Computed values

At the PBE level, HfSiCSn (P3m1, #156) shows a near-Fermi-level density of states (DOS, window half-width ≈ 0.2 eV) of 0.569 states/eV per atom and a ⟨v_F⟩ of 2.841 10⁵ m/s.

According to r2SCAN, tantalum molybdenum nitride (TaMoN) (P4/nmm, #129) (-1.5% biaxial strain in the (110) plane) has a calculated band gap E_g of 0.00 eV.

At the PBEsol level, gadolinium cobalt silver boride (GdCoAgB2) (I-4m2, #119) (at 8 GPa) shows a calculated band gap E_g of 0.00 eV.

At the PW91 level, intermetallic Ru2PtAgAl4 (R-3m, #166) shows a near-Fermi-level density of states (DOS, window half-width ≈ 0.2 eV) of 0.593 states/eV per atom.

At the PBE level, WPtS2Se2 (Imm2) shows a calculated band gap E_g of 0.00 eV.

At the r2SCAN level, ordered K0.5Li0.5Ta0.5Nb0.5Se3 (R3, #146) shows a calculated band gap E_g of 0.57 eV.

According to PBE, alpha-gallia (R-3c, #167) has a lattice parameter a of 5.066 Å, a c-axis length of 13.64 Å, a mass density of 6.160 g/cm3, a ⟨d_NN⟩ of 1.955 Å, a min. Ga–1NN distance of 1.955 Å and a distance from gallium to the furthest atom in its first coordination sphere of 2.108 Å. In experiments on it, a = 4.979, c = 13.429 Å (α (corundum type), 297 K, X-ray diffraction) and the density is 6.44 g/cm³ (α, X-ray density).

According to LDA, lithium gold nitride (LiAu2N) (P4/mmm, #123) (remark: without LO-TO splitting) has a highest optical phonon frequency at Γ of 741 cm-1.

According to vdW-DF2, Ga2CS (R3m, #160) has a directional harmonic mean hole mass ⟨1/m_h*⟩⁻¹ of 0.213 m0, an arithmetic mean of the Voigt and Reuss shear moduli of 41.27 GPa, a VRH Young's modulus of 100.8 GPa, an elastic constant C11 of 159.7 GPa and an elastic constant C12 of 33.29 GPa.

At the optB88-vdW level, TiAs (Fm-3m) (-1.5% biaxial strain in the (001) plane) (remark: without LO-TO splitting) shows a highest optical phonon frequency at Γ of 281 cm-1.

According to SevenNet-l3i5 (machine-learned potential), SnGe4C (C2, #5) has a lowest zone-center optical phonon frequency (negative if imaginary) of 35.15 cm-1.

According to LDA, Ga5AlAs6 (Pm) has a m_e* of 0.04 m0.